1. TiTaAl2 in Pmmm, neutral titanium vacancy defect (Vac_Ti), calculated in a cell of 32 atoms: DFT (PBE) density of states within about 0.4 eV of the Fermi level 0.652 states/eV per atom
2. ZrTa2Ga9 in C2/m: SCAN density of states within about 0.4 eV of the Fermi level 0.195 states/eV per atom
3. HfZrN2 in Pmma, Cl substituting for N (next to 4 Hf and 2 Zr), 1 in 16: DFT (PBEsol) density of states within about 0.4 eV of the Fermi level 0.274 states/eV per atom
4. VNbO4 in Cmmm: DFT (r2SCAN) density of states within about 0.4 eV of the Fermi level 0.417 states/eV per atom, spin polarisation near the Fermi level 84.43 %, largest spin moment on one atom 1.340 μB
5. Hf2SSe2Te in P3m1: r2SCAN+rVV10 (remark: doubtful) density of states within about 0.4 eV of the Fermi level 0.118 states/eV per atom
6. alpha-AgF2 in Pbca: PBE+D3(BJ) density of states within about 0.4 eV of the Fermi level 0.548 states/eV per atom
7. hcp Al in P6_3/mmc: WC (remark: doubtful) density of states within about 0.4 eV of the Fermi level 0.447 states/eV per atom
8. Ge3Si3C2 in P3m1, aluminum dopant on a silicon site (Al_Si) (site 2 of 3), substituted fraction x = 1/12: DFT (PBE) density of states within about 0.4 eV of the Fermi level 0.206 states/eV per atom
9. simple cubic Ge, neutral monovacancy (Vac_Ge), calculated in a cell of 32 atoms: GFN1-xTB (tight binding) density of states within about 0.4 eV of the Fermi level 0.521 states/eV per atom
10. WGeSi in I4mm, antimony dopant on a germanium site (Sb_Ge), 20% Sb substitution: revTPSS density of states within about 0.4 eV of the Fermi level 0.216 states/eV per atom
11. ScTiN2 in P3m1, sulfur dopant on a nitrogen site (S_N) (site 1 of 6), 16.7% S substitution: MS2 density of states within about 0.4 eV of the Fermi level 0.306 states/eV per atom
12. GaVC2 in P3m1, mercury dopant on a gallium site (Hg_Ga) (4-fold site), substituted fraction x = 1/8: DFT (PBEsol) density of states within about 0.4 eV of the Fermi level 0.389 states/eV per atom
13. Nb4V2C3 in C2/m: DFT (r2SCAN) density of states within about 0.4 eV of the Fermi level 0.505 states/eV per atom
14. face-centered cubic Ir, substitutional iron impurity (Fe_Ir), substituted fraction x = 1/27: DFT (LDA) density of states within about 0.4 eV of the Fermi level 0.894 states/eV per atom, spin polarisation near the Fermi level 2.79 %, net spin moment of the cell 1.18 μB, largest spin moment on one atom 1.648 μB
15. LuAl3 in P6_3/mmc, zinc dopant on an aluminum site (Zn_Al), substituted fraction x = 1/18: DFT (PBEsol) density of states within about 0.4 eV of the Fermi level 0.379 states/eV per atom
16. Al4Zr2C5 in R-3m: DFT (PBEsol) density of states within about 0.4 eV of the Fermi level 0.162 states/eV per atom
17. Ag5CuSn2 in P2_1/m: DFT (PBEsol) (remark: doubtful) density of states within about 0.4 eV of the Fermi level 0.241 states/eV per atom
18. Hf5C2N3 in C2/m, sulfur dopant on a nitrogen site (S_N) (site 2 of 2), substituted fraction x = 1/9: DFT (PBEsol) density of states within about 0.4 eV of the Fermi level 0.244 states/eV per atom
19. tetragonal SrRuO3 in I4/mcm, nitrogen dopant on an oxygen site (N_O) (6-fold site), 16.7% N substitution: DFT (PBEsol) density of states within about 0.4 eV of the Fermi level 0.430 states/eV per atom, spin polarisation near the Fermi level -25.90 %, net spin moment of the cell 0.948 μB, largest spin moment on one atom 0.329 μB
20. TaMoS2Se2 in P-6m2: rev-vdW-DF2 (remark: doubtful) density of states within about 0.4 eV of the Fermi level 0.404 states/eV per atom
21. SnSeTe, iodine dopant on a selenium site (I_Se) in a sheet, 14.3% I substitution: DFT (PBE) density of states within about 0.4 eV of the Fermi level 0.307 states/eV per atom
22. ZrTi3Si4 in Cmc2_1, aluminum dopant on a silicon site (Al_Si) (site 3 of 3), substituted fraction x = 1/16: DFT (PBE) density of states within about 0.4 eV of the Fermi level 0.425 states/eV per atom
23. NbWTe4 in P-6m2, neutral niobium vacancy defect (Vac_Nb), calculated in a cell of 24 atoms: DFT (PBE) density of states within about 0.4 eV of the Fermi level 0.336 states/eV per atom
24. Cu2AlSn in P-6m2, neutral copper antisite on the tin site (Cu_Sn), calculated in a cell of 32 atoms: DFT (PBE) density of states within about 0.4 eV of the Fermi level 0.370 states/eV per atom
25. Li in P-3m1, Ag substituting for Li, 1 in 72: DFT (r2SCAN) density of states within about 0.4 eV of the Fermi level 0.424 states/eV per atom
26. anti-CdI2-type Ta2C: rSCAN density of states within about 0.4 eV of the Fermi level 0.234 states/eV per atom
27. BaCaGa4P4 in P-3m1, neutral fluorine at an interstitial site (F_i), calculated in a cell of 30 atoms: DFT (PBE) density of states within about 0.4 eV of the Fermi level 0.107 states/eV per atom
28. Ti2TaVSi4 in Pmm2: DFT (PBE) density of states within about 0.4 eV of the Fermi level 0.575 states/eV per atom
29. HgSiCSe, neutral silicon vacancy defect (Vac_Si) in a sheet, 36-atom simulation cell, biaxially strained in-plane by +1.5%: revPBE+D3(BJ) density of states within about 0.4 eV of the Fermi level 0.350 states/eV per atom
30. SnGeS2Te2, two-dimensional crystal: rev-vdW-DF2 density of states within about 0.4 eV of the Fermi level 0.470 states/eV per atom
31. MgPtHgSi in P6_3mc, silver dopant on a mercury site (Ag_Hg), substituted fraction x = 1/8: DFT (PBE) density of states within about 0.4 eV of the Fermi level 0.330 states/eV per atom
32. Ti2WMoSi4 in Pmm2, V substituting for Ti (next to 4 Mo, 6 Si and 2 Ti), 1 in 8: DFT (r2SCAN) density of states within about 0.4 eV of the Fermi level 0.417 states/eV per atom